Calculated properties

Q: What does r2SCAN give for zinc metatitanate [Cmc21]?
A: The mean polar phonon is 66 meV and the mean phonon is 44 meV.